Simulation summary

1. InAlSb2 [I-42d, #122], carriers: electrons: PBEsol, with the gap widened to HSE06's high-frequency dielectric constant with the band gap corrected to the HSE06 value 11.6, static dielectric constant with the band gap corrected to the HSE06 value 13.3
2. AsTeBr [R3m, #160]: HSE06+D3 electronic dielectric constant 11.79, frequency of the lowest-lying optic mode at the zone centre 84 cm⁻¹, top of the phonon spectrum at Γ with the LO–TO correction applied 256 cm⁻¹
3. CuBS2(110) slab [I-42d, #122]: r²SCAN γ_surf 0.36 J m⁻²
4. CrVO2(OH)2 [Pm, #6]: HSE06 computed bandgap 2.83 eV
5. Be3Zr2O7 [P-421m, #113]: r²SCAN crystallographic density Dx 4.84 g/cm3
6. LiCo2Si(331) slab [Fm-3m, #225], treated as non-magnetic: r²SCAN γ_surf 2.36 J m⁻²
7. PdAu3H [P4/nmm, #129]: r2SCAN, from the Fermi surface average Drude plasma frequency 7.02 eV
8. Ag2Sn2Te3 [R-3m, #166]: HSE06 computed bandgap 0.76 eV
9. SnGeO4 [Cmmm, #65], temperature: 300, grain: 20: Boltzmann equation in r2SCAN mean κ_lat at T = 300 K obtained by solving the phonon Boltzmann equation with r2SCAN force constants 33.40 W m⁻¹ K⁻¹, minimum principal component of κph(300 K) from the BTE at the r²SCAN level 26.58 W m⁻¹ K⁻¹, anisotropy factor κ_lat(max)/κ_lat(min) at T = 300 K from the BTE with the r2SCAN meta-GGA 1.47, r2SCAN Boltzmann-equation mean phonon linewidth relative to frequency at 300 K 1.06 %, Wigner coherence term as a fraction of the total lattice thermal conductivity at 300 K (r2SCAN, Boltzmann transport) 0.80 %, r²SCAN κl,avg at T = 300 K and grain size d = 20 nm 10.4 W m⁻¹ K⁻¹
10. NaCaGa4P4 [P-3m1, #164], spin-orbit: if heavy: isotropic Eliashberg theory in r2SCAN r2SCAN superconducting transition temperature from isotropic Eliashberg theory including any spin-orbit correction 2.2 K
11. RbNaHgSnTe4 [I-4]: DD-RSH-CAM with spin-orbit coupling computed bandgap 1.75 eV
12. KNaIn2O4 [R-3m, #166]: r²SCAN B0 103 GPa
13. Ta4WSi3 [I4/mcm, #140]: r²SCAN V/N 15.5 Å³/atom
14. AlSi2C2N [P3m1, #156], temperature: 300, grain: 20: r²SCAN phonon thermal conductivity along the c axis at 300 K from r2SCAN Boltzmann transport calculations 214.00 W m⁻¹ K⁻¹
15. M-LiTa3O8: HSE06 computed direct gap Eg^dir 5.08 eV
16. Y3Cu2Al7 [R-3m, #166]: phonons alone in r2SCAN, at 300 K r2SCAN electron mean free path at 300 K, including any spin-orbit correction 9.3 nm, phonon-limited electrical resistivity at 300 K 21.82 uOhm cm